First-principles data

(112̄0)-oriented ordered ZnSe₀.₂Te₀.₈ surface [R3m], 8.5 Å slab; DFT (r2SCAN); ionization potential (IP): 5.54 eV
Mo₂ZrWSe₈ [Pmm2]; rev-vdW-DF2; density of states N(E) averaged over approximately EF ± 0.4 eV: 0.351 states/eV per atom; alloy formation enthalpy from the Pmm2 parent compounds WMo₃Se₈ and WZr₃Se₈: 41.37 meV per atom
Cu₂Co [C2/m]; MEAM (force field); Voigt–Reuss–Hill shear modulus: 59.60 GPa; VRH Young's modulus: 160.3 GPa; Poisson's ratio νH in the Hill approximation: 0.345; polycrystalline P-wave velocity: 5.353 km/s; vt (polycrystal): 2.603 km/s; θD from the mean sound velocity: 383.5 K
(110)-oriented tetragonal silicon disulfide surface [I4̄2d], 13.3 Å slab; PBE0@PBE; calculated E_gap: 4.16 eV
Hg₃Li [P6₃/mmc], with +1.2% equibiaxial strain applied parallel to (0001); DFT (LDA); density of states N(E) averaged over approximately EF ± 0.4 eV: 0.256 states/eV per atom
(110)-oriented CsCl-type HgLi surface [Pm3̄m], 4.6 Å slab; DFT (LDA); surface energy per unit area: 0.71 J/m2
Si₂CGe [R3m]; DFT-PBE; formation enthalpy: 0.36 eV atom⁻¹
SnSi₅ [Cm]; PET-OMAD-S (machine-learned potential); cell volume per atom: 22.0 A^3/atom
A15 IrTi₃ [Pm3̄n], Ir-site Ni, 1-in-8 replacement; DFT-PBE; density of states N(E) averaged over approximately EF ± 0.4 eV: 1.328 states/eV per atom
(010)-oriented ordered In₀.₅Al₀.₅Sb surface [Cm], 8.6 Å slab; DFT-PBE; workfunction: 4.26 eV
ordered Li₀.₅Na₀.₅AgO [C2/c], Li-site Co, 1-in-4 replacement; PBE+rVV10L (remark: doubtful: the moment doesn't fit the electron count, so bands are partly filled on this k-mesh); calculated ε(lowest unoccupied) − ε(highest occupied): 0.000 eV
SnCuMg₆ [Amm2], Mg-site In (site 1 of 4), 16.7% In substitution; DFT (LDA); density of states N(E) averaged over approximately EF ± 0.4 eV: 0.344 states/eV per atom
(101̄0)-oriented Mg₂Ca surface [P6₃/mmc], 16.2 Å slab; MEAM (force field); surface energy per unit area: 0.69 J/m2
nickel monoaluminide (NiAl), (110) thin film, about 12 Å thick, with tin in place of the outermost aluminum; DFT-PBEsol; density of states N(E) averaged over approximately EF ± 0.2 eV: 0.495 states/eV per atom
LaY [R-3m], (10-10) surface, 4.2 Å film; DFT-PBE; density of states N(E) averaged over approximately EF ± 0.2 eV: 2.388 states/eV per atom
LiRuN [P63mc], Os substituting for Ru, under +1.6% of biaxial strain in the (0001) plane (on the ordered crystal's own axes), 1 in 8; DFT-PBE (remark: doubtful: it includes the strain energy of another functional's geometry); ΔE_sub: 0.56 eV
calcium cyanamide (CaCN₂) [R3̄m]; DFT (r2SCAN); length of lattice vector a: 3.689 Å; c-axis lattice parameter: 14.83 Å [measured: a = 3.67, c = 14.85 Å (CsCl2I type)]
(100)-oriented NiCaGeH surface [P4/nmm], 3.9 Å slab; DFT-PBEsol; surface energy per unit area: 1.08 J/m2
(100)-oriented ordered GaP₀.₄As₀.₆ surface [Imm2], 5.9 Å slab; DFT (LDA) (remark: doubtful: it includes the strain energy of another functional's geometry); surface energy per unit area: 0.93 J/m2
cadmium tetraphosphide (CdP₄) [P2₁/c], (010) face, 10.2 Å slab; revPBE+D3(BJ) (remark: doubtful: the cells may differ in a second way, such as a distortion that only some of them made, so their differences needn't come from the stated change); ionization potential (IP): 4.62 eV
NbVO₄ [Imm2], O-site N (next to 1 Nb and 1 V), 12.5% N substitution; DFT-PBEsol; length of lattice vector a: 3.848 Å; unit-cell parameter b: 6.001 Å; c-axis lattice parameter: 8.963 Å; average distance from the dopant site to its 2 nearest neighbors: 1.796 Å; volume change per atom: -1.653 %
Li2NbBiO6 [R-3], (11-20) surface, 10.5 Å film; HSE06@PBE; calculated Eg^dir: 2.332 eV
α-quartz GeO2 [P3121], N substituting for O, 1 in 18; MACE-MPA-0 (machine-learned potential); ΔE_sub: 4.37 eV
ZrSiC₂ [P6₃mc]; DFT-PBEsol; length of lattice vector a: 3.286 Å; c-axis lattice parameter: 11.23 Å; D_calc: 4.531 g/cm^3; average nearest-neighbor distance: 1.971 Å; separation of the closest pair of atoms: 1.898 Å
ThPd2Si2 [I4/mmm], (100) surface, 6.3 Å film; DFT-PBEsol; surface energy per unit area: 1.86 J/m2
In2Al3P2As3 [R3m], (11-20) surface, 6.2 Å film; SevenNet-l3i5 (machine-learned potential); surface energy per unit area: 0.62 J/m2
(110)-oriented Ru₂TaSc surface [Fm3̄m], 6.7 Å slab; DFT-PBEsol; surface energy per unit area: 2.62 J/m2
GaTi₂C MAX phase [P6₃/mmc], neutral Ti on the Ga site, 32-atom simulation cell; DFT-PBEsol; average outward movement of the atoms coordinating the defect site: 0.009 Å; displacement d_max of the most displaced host atom: 0.056 Å
rocksalt lanthanum monoselenide, neutral La monovacancy, 32-atom simulation cell; DFT (r2SCAN); average outward movement of the atoms coordinating the defect site: -0.014 Å; displacement d_max of the most displaced host atom: 0.014 Å
zinc silicon arsenide (ZnSiAs₂) [R3m], Zn-site Ga, 1-in-7 replacement; DFT-PBE; density of states N(E) averaged over approximately EF ± 0.4 eV: 0.175 states/eV per atom
In₂AlB₃N₆ [P31m]; DFT-PBEsol; average electronic part of the relative permittivity: 6.405; direction-averaged n(0): 2.531
(010)-oriented m-zirconium oxide surface, 10.5 Å slab; DFT-PBE; CBM depth below vacuum: 1.68 eV [measured: ZrO2 (phase not stated): electron affinity = 2.4 eV]